(001)-oriented Bi2Y3Te surface (space group I4/mmm) by DFT-r2SCAN → specific surface energy 0.5 J/m2
Cu2ZnSiTe2S2 (space group C2), (101) surface by r2SCAN+rVV10 → specific surface energy 0.6 J/m2
(11-20)-oriented AlZnPS surface (space group R3m) by DFT-r2SCAN → specific surface energy 0.8 J/m2
(001)-oriented Ti2CaO4 surface (space group Cmcm) by r2SCAN+rVV10 → specific surface energy 1.7 J/m2
(210)-oriented PtScP surface (space group Pnma) by DFT-r2SCAN → specific surface energy 1.0 J/m2
(11-21)-oriented ReHfSi surface (space group P-62m) by DFT-r2SCAN → specific surface energy 2.7 J/m2
(211)-oriented pyrochlore Sn2Lu2O7 surface by DFT-r2SCAN (remark: may be polar) → specific surface energy 1.9 J/m2
(301)-oriented Pt4Ni5 surface (space group I4/mmm) by DFT-r2SCAN → specific surface energy 1.8 J/m2
(10-1)-oriented TiMgN2 surface (space group P2/c) by DFT-r2SCAN → specific surface energy 1.2 J/m2
(213)-oriented Cu2AgAsTe4 surface (space group I-4) by DFT-r2SCAN → specific surface energy 0.3 J/m2
(11-20)-oriented PtLi2 surface (space group P6/mmm) by DFT-r2SCAN → specific surface energy 0.9 J/m2
CdSbSe2Cl (space group C2/m), (100) surface by r2SCAN+rVV10 → specific surface energy 0.3 J/m2